monoclinic HfWSe4 (P2/m) by r2SCAN+rVV10 -> average of the 6 shortest interatomic distances from the W site 2.569 angstrom
monoclinic VW3N5 (Cm) by DFT-r2SCAN -> average of the 6 shortest interatomic distances from the W site 2.122 angstrom